DFT results

monoclinic hafnia, tungsten in an interstitial position, charge -3, spin 1/2, about C1 symmetry, nucleus: W with 4 O at 2.09 to 2.23 Å and 6 Hf at 2.57 to 2.75 Å, part of the defect and with the most spin by r2SCAN on HSE06 geometries (remark: transition-metal guests' couplings missed their lab check; this charge is never the stable one; the orbital term is left out, and may be large; the isotropic part lacks core polarization; in a test radical the isotropic part was over 25% off the all-electron value) => axial hyperfine parameter b for ¹⁸³W (with A∥ = a + 2b) 22.2 MHz
amorphous In-Ga-Zn oxide (In:Ga:Zn = 2:1:2), O atom (bonded to 2 In and 2 Zn; 3.19 Å from the defect) at an O vacancy holding one H (charge +1; as H on metal; the missing O was bonded to 2 In and 2 Zn; nearest metals In at 2.1 Å, In at 2.3 Å, Zn at 2.5 Å, Zn at 3.1 Å and In at 3.7 Å) by r²SCAN (remark: such values missed their lab check; a learned potential made the glass) => electric quadrupole coupling constant C_Q of the O-17 nucleus 2.22 MHz, EFG asymmetry parameter η 0.63
an extra Ir atom in hydrogenated amorphous silicon carbonitride (SiCN:H) with 39% H, Fermi level at mid-gap by HSE06 on r2SCAN geometries (remark: not checked against measurements; the glass is a bond-switching model) => equilibrium charge state 0.00 e
wurtzite Al0.67Sc0.33N(0001) capacitor with short-circuited Pt(111) electrodes, 8 cation planes thick, ordered alloy with zigzag chains of the rarer cation, fcc Pt strained to fit the film, abrupt single-domain model, with 1/3 N added for each outermost cation at its top interface, polarized toward the top interface by TASK on r2SCAN+rVV10 geometries (remark: not checked against measurements) => internal electric field along the film normal (positive along the polarization) 2.0 MV/cm
gas-phase dissociative electron attachment e⁻ + ZnH(SMe) → Zn(SMe) + H⁻ by ωB97M-V//ωB97X-D3(BJ) (remark: not checked against measurements) => thermodynamic threshold energy at 0 K 2.58 eV
antipolar o-Hf0.5Zr0.5O2 (Pbca) with Sn substituted at 37.5% of the cation sites, stress-free, one quasi-random Sn12Hf10Zr10O64 cell by LDA (remark: not checked against measurements) => min(a_pc, b_pc, c_pc) 4.971 angstrom, middle pseudocubic lattice parameter 5.024 angstrom, length of the longest pseudocubic cell edge 5.179 angstrom
anatase TiO2 with 2 V for Ti and 2 N for O in 8 formula units, lowest arrangement found, stress-free by r2SCAN+rVV10 (remark: this method missed its lab check; these methods wrongly put other TiO2 phases below rutile) => E_rel (rutile reference) -23.9 meV per formula unit
third transition state in the aqueous cleavage of the Si-N bond of Si(NHSiH3)(NH2)2-NHSiH3 (a cluster model of silicon nitride) by acid hydrolysis with H3O⁺, 3 further explicit waters, etchant at 1 mol/L, associative path; at this point: 3 H transfers by B3LYP-D4/C-PCM => Si-N bond distance (bond to the leaving group) 1.744 angstrom, absolute value of the imaginary frequency 563 cm⁻¹
amorphous 2:3:1 indium-gallium-zinc oxide, Zn atom (bonded to 5 O at 1.94 to 2.15 Å), defect-free, quenched sample 1 by LAK on r2SCAN geometries (remark: such values missed their lab check; a learned potential made the glass) => ⁶⁷Zn NMR quadrupolar coupling parameter C_Q -15.1 MHz
amorphous SiN:H containing 20 at.% hydrogen (modeled as Si44N62H26), one H2 molecule, at one cell's bottleneck, in a ring of 6 Si and 6 N atoms, centred 1.23 Å from the nearest atom of the undisturbed glass, closest contact H to H 1.65 Å, at the transition state by r2SCAN+rVV10 (remark: the glass is a bond-switching model) => harmonic wavenumber ν̃ of the highest-frequency guest mode in a rigid glass matrix 4460 cm⁻¹, 2nd highest harmonic frequency from the guest-only partial Hessian 1080 cm⁻¹, 3rd highest guest harmonic frequency in the frozen-host approximation 640 cm⁻¹, guest harm. vib. freq. (4th highest, glass fixed) 610 cm⁻¹, guest harm. vib. freq. (5th highest, glass fixed) 420 cm⁻¹
substrate-free Hf0.5Zr0.5O2 film 5 cation layers thick, cut parallel to the (100) plane of the antipolar Pbca crystal, indexed on a 10.0 × 5.2 × 5.1 Å cell, Hf and Zr in alternate planes, bare by HSE06 on r2SCAN+rVV10 geometries (remark: not checked against measurements) => E_surf (mean of both faces) 1.92 J m⁻², relative energy with the bulk monoclinic (P21/c) phase set to zero 691.1 meV per cation, energy of the parent bulk crystal relative to the bulk monoclinic (P21/c) phase 55.4 meV per cation, absolute difference in E_vac between the top and bottom surfaces 0.29 eV
Si adatom on the Si termination of C49-HfSi2(021), top atoms shifted to the lowest form found in the cut's own cell by RPBE (remark: the same calculation in r2SCAN missed its lab check on pure metals' adatoms; a lower path may exist; uses lower magnetic states in which it wasn't relaxed) => migration barrier perpendicular to [100] 0.94 eV, activation energy for diffusion perpendicular to [100] (formation + migration), stoichiometric crystal at 300 °C 1.18 eV
anatase TiO2, (112) film at -2% biaxial strain, space group C2/c, the ideal anatase cell's axes a ≤ b by PBEsol on r2SCAN+rVV10 geometries (remark: not checked against measurements) => mean Born dynamical charge of titanium in the a direction 6.57 e, average Born dynamical charge of Ti along b 6.57 e, site-averaged BEC of Ti along c 5.71 e, mean Born dynamical charge of oxygen in the a direction -3.29 e, average Born dynamical charge of O along b -3.29 e, site-averaged BEC of O along c -2.86 e
single gas-phase pair of neutral Co and Bi atoms, lowest electronic state found, relative to the separate atoms by scalar-relativistic CCSD(T) (remark: not checked against measurements) => potential energy of interaction with the atoms 0.8 Å apart 495.9 eV, potential energy of interaction with the atoms 0.9 Å apart 308.5 eV
a single Rh adatom on one layer of pseudomorphic Rh on Ru(0001) by GGA-PBEsol (remark: not checked against measurements; the added element's arrangement is assumed) => lowest-barrier direction's hop activation energy 0.175 eV
diamond cubic silicon (No. 227), zinc in an interstitial position, charge +1, 1 unpaired electron, no free-carrier scattering, 1e20 defects/cm³, 300 K, relaxation-time approximation by HSE06 (partly with r2SCAN force constants) + T-matrix and Boltzmann transport (remark: the same calculation in r2SCAN missed its lab check on dopants that give free carriers; leaves out scattering by the defect's spin or reorientation) => 50% accumulation frequency of the lattice thermal conductivity 1.5 THz, phonon mean free path at 50% cumulative thermal conductivity 1500 nm
hydrogenated amorphous silicon carbonitride (SiCN:H) with 39% H (modelled as Si36N22C28H54), reaction Si-H + H2O → Si-OH + H2 of one molecule with one Si-H bond, at one 1.49 Å bond picked for a low transition state, with the attacked Si bonded to 1 H, 2 N and 1 C, and the leaving H to 1 Si, in the product by r2SCAN+rVV10 (remark: the glass is a bond-switching model) => Si(attacked)–O(molecule) distance 1.65 angstrom
P at the coincidence interface of Rh(111) with Ta-terminated WC-type TaN(0001), one solute atom per 1.00 nm², matched at 16:13 surface cells, rotated by 13.9°, TaN strained by 1.5% and 1.5% by r²SCAN (remark: not checked against measurements; an idealized interface, with no sites tried inside the TaN; the host has moments that may be an artifact; the conductor would break within itself first) => solute segregation energy to the free TaN fracture surface relative to a substitutional site in bulk Rh (negative if bound) -2.41 eV
amorphous SiO2 with 4.1 OH groups/nm², C atom (in C4H8O; bonded to H, O and C, and to O of the surface) of reacted butanal (inserted into a surface Si-O bond), coverage 0.69 per nm² by r2SCAN+rVV10 (remark: one small patch, and a learned potential made the glass; the surface is metastable, as it has a lower form; other products may be lower) => length of the C–H bond 1.10 angstrom, length of the C–O bond 1.43 angstrom, d_C-C 1.51 angstrom, carbon–oxygen bond distance to the surface 1.41 angstrom, vertical offset Δz from the highest non-H atom of the pre-adsorption surface -1.0 angstrom
amorphous 2:1:1 indium-gallium-zinc oxide, O atom (bonded to 3 In and 1 Zn at 2.00 to 2.31 Å), defect-free, quenched sample 2 by r²SCAN (remark: such values missed their lab check; a learned potential made the glass) => electric quadrupole coupling constant C_Q of the O-17 nucleus -1.74 MHz, EFG asymmetry parameter η 0.46
amorphous Ga-Zn oxide (Ga:Zn = 5:1), Ga atom (bonded to 5 O; 3.12 Å from the defect) at an O vacancy (charge 0; the missing O was bonded to 3 Ga; nearest metals Ga at 1.5 Å, Ga at 1.9 Å, Ga at 2.5 Å, Ga at 3.1 Å and Ga at 3.5 Å) by LAK on r2SCAN geometries (remark: such values missed their lab check; a learned potential made the glass) => ⁷¹Ga QCC (C_Q) -21.4 MHz
alpha-Al2O3 (R-3c), interstitial C, net spin 1 μB at charge +1 and 0 μB at charge 0, in a metastable form at charge +1 by r²SCAN (remark: one charge is never the lowest (negative U); such values missed their lab check) => PL band width W(0 K) for electron capture by the +1 state 0.82 eV, PL FWHM (0 K, hole capture, initial charge 0) 0.76 eV
N_2O≡Si dangling bond near the Si(001)/Si4O5N2 interface, 1.9 Å into the amorphous Si4O5N2 from interface 1, total charge 0, reaction: Si-H + NH3 → Si-NH2 + H2 by r2SCAN + transition-state theory with a kT/h prefactor (remark: one path at one site in one model; a route with other bond changes is lower; an end point may not be fully relaxed; more than one step, with one saddle converged; not checked against measurements) => base-10 logarithm of the reverse rate constant (s⁻¹) including zero-point energy at 125 °C -20.2, base-10 logarithm of the reverse rate constant (s⁻¹) including zero-point energy at 400 °C -6.4
freestanding (111)-oriented ZrO2 thin film 5 cation layers thick, cut from the ferroelectric orthorhombic Pca2_1 phase, polar axis c, with 1 × (3 O replaced by 2 N) on each face per 46 Å² cell by one-shot HSE06 on r2SCAN+rVV10 orbitals and geometries (remark: not checked against measurements; it may have no barrier to the lower form; only metastable) => Δ(E_vac − E_VBM) relative to the bare film (bulk VBM, mean of the two faces) -0.33 eV
an O vacancy with added NH near the interface of amorphous SiO2 on amorphous InGaZnO4 (model 2), 0.5 Å into the amorphous InGaZnO4 from interface 1 by HSE (remark: one site in one model; the passivant doesn't stay bonded at the defect; this method missed its lab check) => A_iso(14N) of the atom with the highest spin population, q = +3 29.5 MHz
gas-phase dissociative electron attachment e⁻ + PCl2(OtBu) → PCl2⁻ + OtBu by B2GP-PLYP-D3(BJ)//ωB97X-D3(BJ) (remark: not checked against measurements) => thermodynamic threshold energy at 0 K 2.18 eV
the gas-phase dissociation AsI3 → AsI2 + I by PBE0-D3(BJ)//ωB97X-D3(BJ) (remark: not checked against measurements) => bond dissociation energy at 0 K 1.92 eV
hybrid organosilica glass (SiCOH) with CH2 substituted for one in four bridging oxygens (simulation cell Si32C16O48H32), one HF molecule, at one cell's bottleneck, in a ring of 9 Si, 3 C and 6 O atoms, centred 1.52 Å from the nearest atom of the undisturbed glass, closest contact F to H 2.17 Å by r2SCAN+rVV10 (remark: the glass is a bond-switching model) => length of the activated jump 1.5 angstrom, maximum net displacement of a glass atom in the jump over the barrier 0.8 angstrom, E_m of that single hop from its higher-energy site (coarser settings) 0.16 eV, migration energy E_m for that individual jump from its deeper side, computed with coarser settings 0.29 eV
wurtzite GaN (P63mc), interstitial Rh, net spin 1 μB at charge 0 and 0 μB at charge -1, in a metastable form at charge 0 by HISS (remark: such values missed their lab check) => PL FWHM (0 K, hole capture, initial charge -1) 0.31 eV
Cu (copper) (No. 225), under a constant hydrostatic pressure of 4 GPa, in tension along [100], other stresses relaxed, stress and strain counted from the hydrostatic state by r²SCAN (remark: past the first instability in r2SCAN) => volume change at 10% tensile strain 2.8 %, volume change at 12.5% tensile strain 3.9 %, volume change at 15% tensile strain 5.2 %, volume change at 17.5% tensile strain 6.6 %, volume change at 20% tensile strain 8.0 %, volume change at 22.5% tensile strain 9.5 %
loss of one I atom from adsorbed SiCl2I2 to the surface, forming SiCl2I* and I*, on Si-terminated MoSi2(112) in the tetragonal phase by rev-vdW-DF2 (remark: this method missed its lab check; an adsorbate has partly split) => forward activation barrier from the adsorbed reactant 0.15 eV
gaseous TiCl2(NH2)2⁺, doublet, cation of: diamidodichlorotitanium by ωB97X-D3(BJ) => vibrational zero-point energy 1.430 eV